- calcium manganese germanide CaMnGe (P4/nmm), (001) slab, top layer Ca, then Ge: r2SCAN moment within spheres of topmost atoms (Mn) 3.90 μB
- rubidium tungsten bromide Rb2WBr6 (C2/m), (001) slab, top layer RbBr3, then W: r2SCAN+U+rVV10 moment within spheres of topmost atoms (W) 1.39 μB
- CrAs (chromium monoarsenide) (P63/mmc), (10-11) slab, top layer a half layer of Cr, then As: r2SCAN moment within spheres of topmost atoms (Cr) 3.40 μB
- BiRhGeO6 (P-31c), (0001) slab, top layer a half layer of Bi, then 3 O: r2SCAN moment within spheres of topmost atoms (Rh) 0.71 μB
- Cr2SnTeO8 (Cmmm), (010) surface, ending in 2 O over Cr2SnTeO4: r2SCAN+U moment within spheres of topmost atoms (Cr) 2.38 μB
- FeS6F2 (P-1), (012) slab, top layer S, then F: r2SCAN+rVV10 moment within spheres of topmost atoms (Fe) 3.19 μB
- RbCrV2O7 (P2/c), (210) surface, ending in 2 O over O: r2SCAN+U moment within spheres of topmost atoms (Cr) 2.32 μB
- neodymium scandium antimonide NdScSb (I4/mmm), (101) slab, top layer a half layer of Sc, then Nd: r2SCAN+rVV10 (remark: 4f moments left out) moment within spheres of topmost atoms (Sc) 0.55 μB
- Co(BF4)F (C2/c), (001) slab, top layer a half layer of Co, then F: r2SCAN+U moment within spheres of topmost atoms (Co) 2.55 μB
- monoclinic Ba2CoSi2O7, (010) slab, top layer 2 Ba, then 2 O: r2SCAN+U moment within spheres of topmost atoms (Co) 2.52 μB
- manganese aluminum telluride MnAl2Te4 (I-42m), (103) slab, top layer Te, then Al: r2SCAN+rVV10 moment within spheres of topmost atoms (Mn) 4.36 μB
- lutetium iron antimonide Lu6FeSb2 (P-62m), (10-10) slab, top layer Lu, then Sb: r2SCAN moment within spheres of topmost atoms (Fe) 2.35 μB
- Sr2Pb2EuCu3O8 (P4/mmm), (101) surface, ending in 0.5 O (out of CuO2) over half a plane of Cu, CuO1.5 (out of CuO2) and O: r2SCAN moment within spheres of topmost atoms (Cu) 0.00 μB, moment within spheres of topmost atoms (Eu) 6.11 μB
- Ni-Cu compound Ni3Cu (P4/mmm), (102) slab, top layer Ni3Cu, then Ni3Cu: r2SCAN moment within spheres of topmost atoms (Ni) 0.80 μB
- U2Pt2In (P4/mbm), (110) surface, ending in half a plane of In over U: r2SCAN moment within spheres of topmost atoms (U) 2.57 μB
- EuBi2O4I (P4/mmm), (001) slab, top layer a half layer of I, then Bi: r2SCAN moment within spheres of topmost atoms (Eu) 6.01 μB